Simulation summary

With HSE06 hybrid DFT, we obtain for an O vacancy near the interface of orthorhombic Hf0.5Zr0.5O2(100) on amorphous SiO2 (interface 1, 5.9 Å deep in orthorhombic Hf0.5Zr0.5O2, 1 bonds to Hf and 2 to Zr) (remark: one site in one model; this method missed its lab check) an effective correlation energy U (negative for negative-U behavior), charge state +1 of 0.44 eV, an effective correlation energy U (negative for negative-U behavior), charge state 0 of 0.98 eV and an effective correlation energy U (negative for negative-U behavior), charge state -1 of 0.08 eV. Calculations on nitrogen substituting for oxygen in amorphous InGaZnO4 generated with a cooling rate of 270 K/ps (fourfold-coordinated O site, originally 1.87 Å from Ga, 2.03 and 2.05 Å from two Zn, 2.26 Å from In) with DD-PBE0 (remark: a learned potential made the glass; not checked against measurements, and a related check on crystals missed; a single hole may be bound too weakly; one site in one model) yield an effective U parameter (correlation energy) of -1.04 eV. Calculations on amorphous Ga-Zn-O (Ga:Zn = 5:1) containing one interstitial O2 molecule (site bordering a void, geometry at charge 0: spin-triplet O2, both O atoms without metal bonds) with DD-PBE0 (remark: a learned potential made the glass; not checked against measurements, and a related check on crystals missed; one site in one model) yield an effective U parameter (correlation energy) of 0.49 eV. With TASK, we obtain for a Si dangling bond (backed by three Si, a centre of the Pb family) near the interface of interface between SiO2 and Si(110) (Si side of interface 2, d = 0.8 Å) (remark: one site in one model; the same calculation in HSE06 failed its lab check) an effective correlation energy U (negative for negative-U behavior), charge state 0 of 1.10 eV.